DFT results

Formula, Space group, System, experiment, Method, Remark, Electron band mass [m_e]
C2Cl4N3P, Cmcm, at 1 GPa, -, TASK, doubtful, 5.21
Al2TaPO8, Cmmm, at 6 GPa, -, DFT (PBEsol), doubtful, 0.90
CO2-III, Cmce, at 2 GPa, -, rev-vdW-DF2, -, 0.77
triclinic C10H14O4Pt, P-1, at 2 GPa, -, r2SCAN+D3(BJ), -, 2.25
C4H3Cl2NS, P21/c, at 1.5 GPa, -, MS2, -, 1.61
rutile SnO2, P4_2/mnm, -, electron mass = 0.3 m_e (density-of-states), DFT (PBEsol), -, 0.18
Cu2ZnSiSSe3, Cm, -, -, DFT (PBEsol), -, 0.10
cubic BaCaRuGaO6, F-43m, -, -, SCAN, not the ground state, 1.14
cubic BeHg3S4, P-43m, -, -, DFT (PBEsol), -, 0.08
orthorhombic perovskite CdTiO3, Pnma, "+1.6% uniaxial strain along [001], other dimensions held", -, DFT (PBEsol), -, 0.81
tetragonal Na2SiMoN4, I-4, +4.5% biaxial strain in the (001) plane, -, hybrid DFT (HSE06), -, 1.00
W3MoSe6Te2, Pmm2, +6.75% shear strain between [010] and [001], -, optB88-vdW, -, 0.62
Ag2CuPO4, P1, -, -, hybrid DFT (HSE06), -, 0.63
monoclinic InNbO4, P2/c, +1% biaxial strain in the (001) plane, -, DFT (r2SCAN), doubtful, 1.13
monoclinic CdPO2F, P2_1/m, -, -, MVS, -, 1.15
tetragonal FrRb2NbTe4, I-42m, -, -, hybrid DFT (HSE06), -, 0.80
orthorhombic Ga6AlPSb6, Imm2, "-3% biaxial strain in the (001) plane, other dimensions held", -, hybrid DFT (HSE06), -, 0.26
tetragonal RbCuC2, P4_2/mmc, -, -, rMGGAC, -, 0.46
scheelite-type YVO4, I41/a, -, -, DFT (r2SCAN), doubtful, 3.17
triclinic C6H8N3O5Re, P-1, -, -, optB88-vdW, doubtful, 6.88
ZrSnPtS6, P3m1, -0.5% biaxial strain in the (0001) plane, -, rev-vdW-DF2, -, 0.53
MgHgZnSe3, P63mc, at 6 GPa, -, DFT (PBEsol), -, 0.07
rhombohedral Ga3Al2P4As, R3m, "+1.5% biaxial strain in the (0001) plane, other dimensions held", -, MS1, doubtful, 0.38
triclinic Mo2O2ICl7, P1, "+1.5% biaxial strain in the (100) plane, other dimensions held", -, r2SCAN+rVV10, -, 1.57